Simulation summary

low-density amorphous InGaZnO4 (4.75 g/cm³), O atom (bonded to 1 In, 1 Ga and 1 Zn; 2.65 Å from the defect) at an O vacancy (charge 0; the missing O was bonded to 1 In, 1 Ga and 1 Zn; nearest metals In at 1.6 Å, Ga at 1.7 Å, Zn at 1.8 Å, In at 3.7 Å and Zn at 4.0 Å); r²SCAN (remark: such values missed their lab check; a learned potential made the glass); C_Q(¹⁷O) 5.45 MHz; quadrupolar asymmetry 0.16
hydroxylated α-cristobalite SiO2(101) (single silanols, 4.9 OH/nm²), C atom (in C10H24N3W; bonded to 3 H and N; one of 2 alike) of the adsorbed product of the step O-H* + W(NtBu)2(NMe2)2 → O-W(NtBu)2(NMe2)* + HNMe2, at a coverage of 0.61/nm²; HSE06 ΔSCF on r2SCAN+rVV10 geometries (remark: its lab check passed, but had no case like this; the product may have lower forms); C 1s BE (vs. E_vac of the adsorbate-free surface, one-point calibration to experiment) 291.25 eV